tungsten molybdenum nitride W5MoN6 in P3m1, No. 156, Nb incorporated on the W sublattice (Nb(W)) (site 5 of 5), 1 in 20 by LDA -> density of states within about 0.4 eV of the Fermi level 0.666 states/eV per atom
CCrN4Ti4 in R3m, No. 160, Hf incorporated on the Ti sublattice (Hf(Ti)) (site 2 of 4), 1 in 16 by PBEsol -> density of states within about 0.4 eV of the Fermi level 0.391 states/eV per atom, spin polarisation near the Fermi level 4.71 %, net spin moment of the cell 8.571 μB, largest spin moment on one atom 2.005 μB
Ta3Sn intermetallic in Pm-3n, No. 223 by optB88-vdW -> density of states within about 0.4 eV of the Fermi level 1.013 states/eV per atom
GaMg4SiSn2Sr4 in Pm, No. 6 by PBEsol -> density of states within about 0.4 eV of the Fermi level 0.301 states/eV per atom
W3B2 in P4/mbm, P substituting for B, 1 in 12 by r²SCAN -> density of states within about 0.4 eV of the Fermi level 0.443 states/eV per atom
SrZn5 in P6/mmm, Al substituting for Zn (6-fold site), 1 in 30 by PBEsol -> density of states within about 0.4 eV of the Fermi level 0.363 states/eV per atom
VMo5Ge2 in P-4m2, neutral V-on-Mo antisite (next to 4 Ge, 8 Mo and 2 V), 32-atom cell by BEEF-vdW -> density of states within about 0.4 eV of the Fermi level 0.528 states/eV per atom
tantalum nickel silicide TaNiSi in Pnma, No. 62, neutral Si on the Ni site (Si(Ni)), 24-atom cell by HISS -> density of states within about 0.4 eV of the Fermi level 0.279 states/eV per atom
Sr4Mg3 intermetallic in P6/mmm, No. 191 by rev-vdW-DF2 -> density of states within about 0.4 eV of the Fermi level 1.121 states/eV per atom
NbS6Se2W3 in P3m1, No. 156 by MGGAC -> density of states within about 0.4 eV of the Fermi level 0.201 states/eV per atom
TaMnPt2 intermetallic in P4/mmm, No. 123 by optB86b-vdW (remark: doubtful: the average over energy may be far from the value at the Fermi level itself, and can even change the other way) -> density of states within about 0.4 eV of the Fermi level 0.479 states/eV per atom, spin polarisation near the Fermi level -49.72 %
TaWS2Se2, Br substituting for Se (next to 1 Ta and 2 W) in a sheet, 1 in 12 by r2SCAN+SOC -> density of states within about 0.4 eV of the Fermi level 0.347 states/eV per atom
TiIrGa5 intermetallic in P4/mmm, No. 123, Si incorporated on the Ga sublattice (Si(Ga)) (11-fold site), 10% Si by PBEsol -> density of states within about 0.4 eV of the Fermi level 0.447 states/eV per atom
Y4Rh3Pd intermetallic in P4/mmm, No. 123, neutral missing Pd atom (v(Pd)), 32-atom cell by HSE06 -> density of states within about 0.4 eV of the Fermi level 0.436 states/eV per atom
BaCo2Ga4Mg2Sr in P4/mmm, No. 123 by r2SCAN+rVV10 -> density of states within about 0.4 eV of the Fermi level 0.539 states/eV per atom
lanthanum tantalum oxide LaTa4O12 in Im-3m, No. 229, neutral missing O atom (v(O)), 34-atom cell by PBEsol -> density of states within about 0.4 eV of the Fermi level 0.000 states/eV per atom